Computed values

With r2SCAN, we obtain for oxygen-vacancy–sulfur complex near the interface of an amorphous HfO2 film on amorphous In2O3 (depth in a-HfO2 = 2.0 Å, relative to interface 1) (remark: one site in one model; shallow levels aren't counted; includes a wider rearrangement of the stack) a stable charge state at the a-In2O3 VBM of 4 e and a stable charge q with the Fermi energy at the amorphous In2O3 conduction-band edge of 2 e.